formula, space group, theory, result
VCoRuIr, "Pmmm, No. 47", r2SCAN meta-GGA, reflectance (450 nm) 69 %; reflectance (550 nm) 70 %; reflectance (633 nm) 69 %; reflectance (650 nm) 69 %
NiCu₁₄Si, "Amm2, No. 38", r2SCAN meta-GGA, mean Bader charge (Ni) -0.11 e; mean Bader charge (Cu) 0.00 e; mean Bader charge (Si) 0.12 e
La₂GeTe, "R3m, No. 160", r²SCAN+rVV10, energy above hull 70 meV/atom; cohesive energy 5.18 eV/atom; density 6.04 g/cm³; formation energy with spin-orbit coupling -1.423 eV/atom
Nb₂Se₈Br, "I422, No. 97", r²SCAN+rVV10, nearest neighbours (Se–Se) 2.39 Å; nearest neighbours (Nb–Se) 2.60 Å; nearest neighbours (Se–Br) 3.12 Å